ZnNiN (space group P4/mmm) / PBEsol (remark: without LO-TO splitting) / highest-frequency Γ mode without LO–TO splitting 822 1/cm
InAlTe2 (space group Cm) / MACE-MPA-0 (machine-learned potential) (remark: without LO-TO splitting) / highest-frequency Γ mode without LO–TO splitting 326 1/cm
Zn3MgS2Te2 (space group R3m, no. 160) / PET-MAD-S 1.6 (machine-learned potential) (remark: without LO-TO splitting) / highest-frequency Γ mode without LO–TO splitting 331 1/cm
LiRb2NF6 (space group Fm-3m, no. 225) / PBEsol (remark: without LO-TO splitting) / highest-frequency Γ mode without LO–TO splitting 479 1/cm
AuAg3Se2 (space group R32, no. 155) / SevenNet-l3i5 (machine-learned potential) (remark: without LO-TO splitting) / highest-frequency Γ mode without LO–TO splitting 217 1/cm
Ba2AlGeP (space group P21/m) / PBEsol (remark: without LO-TO splitting) / highest-frequency Γ mode without LO–TO splitting 447 1/cm
NpCuSbO (space group P4/nmm) / MACE-MPA-0 (machine-learned potential) (remark: without LO-TO splitting) / highest-frequency Γ mode without LO–TO splitting 382 1/cm
Au4Ga3Pb3 (space group P3m1) / PET-OMAD-S (machine-learned potential) (remark: without LO-TO splitting) / highest-frequency Γ mode without LO–TO splitting 163 1/cm
InB3N4 (space group Cm) / GFN1-xTB (tight binding) (remark: doubtful: it relaxed to a cell whose proportions differ from the given one's by over 8%; without LO-TO splitting) / highest-frequency Γ mode without LO–TO splitting 1235 1/cm
HgCd2S2Se (space group Imm2, no. 44) / Stillinger-Weber (force field) (remark: without LO-TO splitting) / highest-frequency Γ mode without LO–TO splitting 368 1/cm
In4GaYN6 (space group P3) / SevenNet-l3i5+D3(BJ) (machine-learned potential) (remark: without LO-TO splitting) / highest-frequency Γ mode without LO–TO splitting 581 1/cm
Ga4CdSb4Se (space group R3m, no. 160) / PET-MAD-S 1.6 (machine-learned potential) (remark: without LO-TO splitting) / highest-frequency Γ mode without LO–TO splitting 234 1/cm
HgCaGe (space group P4/nmm, no. 129) / PET-MAD-S 1.6 (machine-learned potential) (remark: without LO-TO splitting) / highest-frequency Γ mode without LO–TO splitting 186 1/cm
Ga2InSc2N5 (space group I4mm, no. 107) / PET-OMAD-S (machine-learned potential) (remark: without LO-TO splitting) / highest-frequency Γ mode without LO–TO splitting 698 1/cm
Pb3Nb2TiO9 (space group P-3m1) / MACE-MPA-0 (machine-learned potential) (remark: without LO-TO splitting) / highest-frequency Γ mode without LO–TO splitting 571 1/cm
OsTa2 (space group P-3m1, no. 164) / MACE-MPA-0 (machine-learned potential) (remark: without LO-TO splitting) / highest-frequency Γ mode without LO–TO splitting 157 1/cm